Computed values

Compound	System	Method	Remark	Result
the aqueous cleavage of the Si-Si bond of SiH2(OH)-SiH2SiH3 (a cluster model of silicon) by F⁻	3 further explicit waters, etchant at 1 mol/L, associative path	PBE0-D3(BJ)/SMD//B3LYP-D4	this method missed its lab check	activation free energy at 25 °C (largest rise from the reactants or any earlier minimum) 52.3 kJ/mol; lg(k/s⁻¹) per bond from Eyring theory at 25 °C and c(etchant) = 1 mol/L 3.6
reaction Si(OH)₃-OZr(OH)₃ + HF (aqueous Si–O cleavage, Zr silicate cluster model)	3 further explicit waters, etchant at 1 mol/L, an alternative to the lowest path found, associative path	PBE0-D3(BJ)/SMD//B3LYP-D4	this method missed its lab check; the metal has fewer neighbors than in many solids, so may react far more easily than its film; the metal may hold too few waters; forms with a further bridge, which can be much lower, were left out	activation free energy at 25 °C (largest rise from the reactants or any earlier minimum) 66.7 kJ/mol
scission of the Si-N bond of Si(NHSiH₃)₂(NH₂)-NHSiH₃ (a Si3N4 model cluster) by OH⁻ in aqueous solution	3 further explicit waters, etchant at 1 mol/L, associative path	ωB97M-V/SMD//B3LYP-D4	this method missed its lab check; ωB97M-V's Si-N barriers are far below those from measured etch rates	activation free energy at 25 °C (largest rise from the reactants or any earlier minimum) 55.1 kJ/mol; lg(k/s⁻¹) per bond from Eyring theory at 25 °C and c(etchant) = 1 mol/L 3.1; Eyring log(k2/M⁻¹ s⁻¹) per bond at 25 °C and infinite dilution 3.1
aqueous cleavage of the Si-C bond of Si(OH)3-CH2OH (a cluster model of a low-k film, as made or after a plasma) by HF	3 further explicit waters, etchant at 1 mol/L, associative path	r2SCAN-D4/SMD//B3LYP-D4	this method missed its lab check	activation free energy at 25 °C (largest rise from the reactants or any earlier minimum) 131.5 kJ/mol; lg(k/s⁻¹) per bond from Eyring theory at 25 °C and c(etchant) = 1 mol/L -10.2